Br-precovered Mo(110) (6.2 × 10¹⁴ Br cm⁻²): H₂* → 2 H*, A = 1.12 nm²; rev-vdW-DF2 (remark: not checked against measurements); ΔE_rxn (species adsorbed separately) -0.94 eV
ferroelectric LiNbO₃ [#161], indium-on-niobium substitution; DFT (r2SCAN) (remark: the spin is unsure); number of unpaired electrons in the +4 charge state 2; number of unpaired electrons in the +3 charge state 1; number of unpaired electrons in the +2 charge state 0.0; number of unpaired electrons in the -1 charge state 1; number of unpaired electrons in the -2 charge state 0.0; local magnetic moment on the In atom in charge state +4, within its PAW sphere -0.01 Bohr magnetons
organosilicate glass (SiCOH) with one methyl group to three Si (modelled as Si30C10O55H30), one Xe atom, at one cell's bottleneck, centred 1.5 Å from the nearest atom of the undisturbed glass, closest contact Xe to H 2.81 Å; r2SCAN on r2SCAN+rVV10 geometries (remark: not checked against measurements; the glass is a bond-switching model); bottleneck energy of the easiest permeation path through the glass, relative to the permeant in vacuum 1.38 eV; overall diffusion barrier along the optimal minimum-energy path (MEP) through the glass, referenced to the lowest-energy site 1.35 eV
iron–copper neutral-atom pair in isolation, head-on approach along the lowest potential curve found, at the stated c.m. energy; scalar-relativistic MP2 (remark: not checked against measurements); distance of closest approach at 1 eV 1.751 angstrom; distance of closest approach at 3 eV 1.640 angstrom; distance of closest approach at 10 eV 1.434 angstrom; distance of closest approach at 30 eV 1.194 angstrom; distance of closest approach at 300 eV 0.727 angstrom; distance of closest approach at 1000 eV 0.525 angstrom
amorphous Si₃N₄ surface with 4.3 NH₂ nm⁻² and 4.3 NH nm⁻², reaction N-H* + Ta(NMe2)5 → N-Ta(NMe2)4* + HNMe2 (Ta(NMe2)5 = pentakis(dimethylamido)tantalum), surface cell area 1.16 nm², p = 10 Pa; transition-state theory on ωB97M-V//r2SCAN+rVV10 (remark: r2SCAN+rVV10 missed its lab check on sticking probabilities; its edge-sharing tetrahedra may be unusually reactive; one patch of a glass that a learned potential made; the slab has a lower form); Arrhenius activation energy at 250 °C, relative to the adsorbed state 0.63 eV; common logarithm of the forward reaction rate coefficient (per second, from the adsorbed state) at 250 °C 5.6; log10 kr (reverse reaction, kr in s⁻¹) at 250 °C 5.8; log10 of the reaction probability per impingement at T = 250 °C -2.9
bare W(110), (cyclopentadienyl)tris(dimethylamido)hafnium adsorbed on a full inhibitor layer of butanoic acid (bound by nPrCOOH → C4H7O* + O* + ½ H2; 4.0 per nm²), less one molecule per cell,, 1.48 nm² cell; transition-state theory on rev-vdW-DF2//r2SCAN+rVV10 (remark: not checked against measurements; with estimated vibrations); kB T² d ln k_des/dT for molecular desorption at 250 °C 1.47 eV; log10 of the rate constant for non-dissociative desorption in s⁻¹ at 150 °C 6.5; log10 of the rate constant for non-dissociative desorption in s⁻¹ at 250 °C 9.8; log10 of the rate constant for non-dissociative desorption in s⁻¹ at 350 °C 12.1
adsorbate-free Rh (111) facet, C atom (in C2CoNO3; bonded to O and Co, and to Rh of the surface; one of 2 alike) of reacted Co(CO)3(NO) (split into C2CoNO3 (on Rh) and CO (on Rh)), coverage 1.01 × 10¹⁴ cm⁻²; PBEsol ΔSCF on r2SCAN+rVV10 geometries (remark: its lab check passed, but had no case like this; other products may be lower); C 1s BE (vs. EF, one-point calibration to experiment) 285.66 eV
Si dangling bond (backed by two O and one Ge) with P in place of the Si near the interface of SiO2 on Ge(001), 1.1 Å into the a-SiO₂ from interface 2; hybrid DFT (HSE06) (remark: one site in one model; not checked against measurements); passivation reaction energy (negative if exothermic) exchanging atoms with black P and Si (Fermi level at mid-gap of Ge) 1.18 eV